First-principles data

formula	case	method	Q_Bader(Hf), mean [e]	Q_Bader(O), mean [e]
orthorhombic Pca2₁ HfO2	pinned to the (011) surface mesh of the polar phase at +2% biaxial strain, own lowest-energy film orientation	r2SCAN+rVV10	2.73	-1.37